Simulation summary

silicon (100)-(2×1) with coadsorbed OH and H (one of each per dimer, non-alternating along the row) after replacement of OH with chlorine to a coverage of 1.7 × 10¹⁴ atoms/cm², recoil ejection of Cl from the surface, kick along the outward normal to the Cl atom, which has 1 Cl-Si bond to the surface and lies 0.10 Å below the highest atom, 1.18 nm² cell at 0 K; HSE06 on r2SCAN geometries (remark: the same calculation in r2SCAN missed its lab check on differences between elements' cohesive energies); unrelaxed binding energy of Cl (cost of removal as a neutral atom, all atoms fixed): 4.20 eV